With r²SCAN, we obtain for the (10-10) surface of Ca3RhGa3Ge2 (P-62m) (11.9 Å film) an average nearest-neighbor distance of 2.714 Å, a film thickness measured between the outermost atomic centers of 10.98 Å and a closest atom–atom distance of 2.633 Å.
Calculations on the (1 0 0) Pd3Ir surface (I4/mmm) (7.8-Å-thick slab) with r²SCAN yield an average nearest-neighbor distance of 2.651 Å, a film thickness measured between the outermost atomic centers of 5.872 Å and a closest atom–atom distance of 2.602 Å.
With GGA-PBEsol, we obtain for a (100) slab of AlCa2F8 (slab thickness of about 13 Å, indexed in the ordered cell, Ca atoms nearest the surface replaced with Ba) an average nearest-neighbor distance of 1.988 Å, a distance between the outermost atomic planes of 11.82 Å and a shortest interatomic distance between a substituted site and the remainder of the film of 2.376 Å.
Calculations on the (1 0 0) Pb2MgSSe2 surface (Imm2) (4.1-Å-thick slab) with r²SCAN yield an average nearest-neighbor distance of 2.593 Å, a film thickness measured between the outermost atomic centers of 2.452 Å and a closest atom–atom distance of 2.377 Å.
With r²SCAN, we obtain for the (1 0 0) Sn2Al2Sr3 surface (Immm) (8.9-Å-thick slab) an average nearest-neighbor distance of 2.983 Å, a film thickness measured between the outermost atomic centers of 7.018 Å and a closest atom–atom distance of 2.515 Å.
With r²SCAN, we obtain for the (1 1 0) ordered Ga0.5Al0.5Bi surface (I-42d) (4.5-Å-thick slab) an average nearest-neighbor distance of 2.710 Å, a film thickness measured between the outermost atomic centers of 2.892 Å and a closest atom–atom distance of 2.706 Å.
Calculations on a (10-10) slab of Al6PdLa2 (slab thickness of about 10 Å, indexed in the ordered cell, Al atoms nearest the surface replaced with Ga) with GGA-PBEsol yield an average nearest-neighbor distance of 2.682 Å, a distance between the outermost atomic planes of 8.775 Å and a shortest interatomic distance between a substituted site and the remainder of the film of 2.564 Å.
With r²SCAN, we obtain for the (001) surface of Hf4TaN4 (I4/m) (6.8 Å film) an average nearest-neighbor distance of 2.185 Å, a film thickness measured between the outermost atomic centers of 4.734 Å and a closest atom–atom distance of 2.165 Å.
With GGA-PBEsol, we obtain for the (10-10) surface of Mo2CrRuN4 (P-3m1) (7.3 Å film) (remark: doubtful) an average nearest-neighbor distance of 2.030 Å, a film thickness measured between the outermost atomic centers of 5.898 Å and a closest atom–atom distance of 1.938 Å.
Calculations on the (1 1 0) AlIrTaLi surface (F-43m) (19.4-Å-thick slab) with r²SCAN yield an average nearest-neighbor distance of 2.613 Å, a film thickness measured between the outermost atomic centers of 19.86 Å and a closest atom–atom distance of 2.484 Å.
Calculations on the (100) surface of Pd4AgSn (C2/m) (16.8 Å film) with r²SCAN yield an average nearest-neighbor distance of 2.768 Å, a film thickness measured between the outermost atomic centers of 15.40 Å and a closest atom–atom distance of 2.729 Å.
Calculations on the (1 0 0) AgLi2AsS4 surface (I-42m) (11.1-Å-thick slab) with HSE yield an average nearest-neighbor distance of 2.243 Å, a film thickness measured between the outermost atomic centers of 11.18 Å and a closest atom–atom distance of 2.117 Å.
With r²SCAN, we obtain for the (1 0 0) VAgRb2Se4 surface (Fddd) (4.4-Å-thick slab) an average nearest-neighbor distance of 2.663 Å, a film thickness measured between the outermost atomic centers of 4.553 Å and a closest atom–atom distance of 2.291 Å.
Calculations on the (0 0 1) CuAu4 surface (I4/mmm) (9.7-Å-thick slab) with r²SCAN yield an average nearest-neighbor distance of 2.760 Å, a film thickness measured between the outermost atomic centers of 7.667 Å and a closest atom–atom distance of 2.678 Å.
Calculations on a (001) slab of NiCo2 (slab thickness ca. 10 Å, Miller indices {100} in the underlying cubic lattice, Fe substitution at the outermost Co positions) with GGA-PBEsol yield an average nearest-neighbor distance of 2.429 Å, a distance between the outermost atomic planes of 8.577 Å and a shortest interatomic distance between a substituted site and the remainder of the film of 2.427 Å.
Calculations on the (11-20) surface of Mg4Ir2GeSi (P-6m2) (4.2 Å film) with r²SCAN yield an average nearest-neighbor distance of 2.549 Å, a film thickness measured between the outermost atomic centers of 2.518 Å and a closest atom–atom distance of 2.252 Å.
With r²SCAN, we obtain for the (110) surface of ScHfCoZn (P4mm) (9.0 Å film) an average nearest-neighbor distance of 2.666 Å, a film thickness measured between the outermost atomic centers of 7.045 Å and a closest atom–atom distance of 2.508 Å.
Calculations on the (1 1 0) ordered Ba0.8Sr0.2Zn surface (P4/mmm) (5.6-Å-thick slab) with r²SCAN yield an average nearest-neighbor distance of 3.210 Å, a film thickness measured between the outermost atomic centers of 3.144 Å and a closest atom–atom distance of 3.109 Å.
Calculations on the (110) surface of Sc2RuPd (P4/mmm) (6.8 Å film) with r²SCAN yield an average nearest-neighbor distance of 2.723 Å, a film thickness measured between the outermost atomic centers of 4.624 Å and a closest atom–atom distance of 2.633 Å.
With HSE, we obtain for the (10-10) LuNaO2 surface (R-3m) (9.5-Å-thick slab) an average nearest-neighbor distance of 2.152 Å, a film thickness measured between the outermost atomic centers of 9.642 Å and a closest atom–atom distance of 2.032 Å.
With r²SCAN, we obtain for the (1 1 0) In2Ir3V surface (P4/mmm) (6.2-Å-thick slab) an average nearest-neighbor distance of 2.623 Å, a film thickness measured between the outermost atomic centers of 4.894 Å and a closest atom–atom distance of 2.446 Å.
Calculations on the (001) surface of Ru2Rh3Pt4 (C2/m) (11.6 Å film) with r²SCAN yield an average nearest-neighbor distance of 2.629 Å, a film thickness measured between the outermost atomic centers of 9.525 Å and a closest atom–atom distance of 2.590 Å.
Calculations on the (0 1 0) CoZr4 surface (Ibam) (18.9-Å-thick slab) with r²SCAN yield an average nearest-neighbor distance of 2.664 Å, a film thickness measured between the outermost atomic centers of 17.31 Å and a closest atom–atom distance of 2.522 Å.
With HSE06+D3, we obtain for an isolated sheet of ordered ZrSe1.5Te0.5 (Cc) (N = 2 layers) an average nearest-neighbor distance of 2.710 Å, a distance between the outermost atomic planes of 10.06 Å and a mean interlayer d-spacing of 6.678 Å.
With r²SCAN, we obtain for the (010) surface of Sr2Pt2InSn3 (Cm) (11.1 Å film) an average nearest-neighbor distance of 2.831 Å, a film thickness measured between the outermost atomic centers of 9.242 Å and a closest atom–atom distance of 2.653 Å.
With r²SCAN, we obtain for the (10-10) CoTiGe surface (P63mc) (13.7-Å-thick slab) an average nearest-neighbor distance of 2.395 Å, a film thickness measured between the outermost atomic centers of 12.68 Å and a closest atom–atom distance of 2.336 Å.
With r²SCAN, we obtain for the (1 0 1) In5Zr4Sc surface (P4/mmm) (9.3-Å-thick slab) an average nearest-neighbor distance of 3.016 Å, a film thickness measured between the outermost atomic centers of 8.527 Å and a closest atom–atom distance of 2.919 Å.
With r2SCAN+D3(BJ), we obtain for a sheet of HfZrS2Se2 (C2/m) (1 layer) an average nearest-neighbor distance of 2.585 Å, a distance between the outermost atomic planes of 3.180 Å, an a of 3.722 Å and a b lattice parameter of 6.430 Å.
Calculations on the (0 1 0) Al2InNiIr2Ti3 surface (Amm2) (18.7-Å-thick slab) with r²SCAN yield an average nearest-neighbor distance of 2.529 Å, a film thickness measured between the outermost atomic centers of 17.21 Å and a closest atom–atom distance of 2.388 Å.
With HSE, we obtain for the (10-10) Al2Ga3InN6 surface (P31m) (4.8-Å-thick slab) an average nearest-neighbor distance of 1.852 Å, a film thickness measured between the outermost atomic centers of 3.553 Å and a closest atom–atom distance of 1.782 Å.
Calculations on the (1 0 0) HgCsBrI2 surface (P21/m) (7.8-Å-thick slab) with HSE yield an average nearest-neighbor distance of 2.881 Å, a film thickness measured between the outermost atomic centers of 6.768 Å and a closest atom–atom distance of 2.682 Å.
Calculations on the (0 0 1) orthorhombic NiSi surface (Pnma) (11.0-Å-thick slab) with r²SCAN yield an average nearest-neighbor distance of 2.262 Å, a film thickness measured between the outermost atomic centers of 9.800 Å and a closest atom–atom distance of 2.237 Å.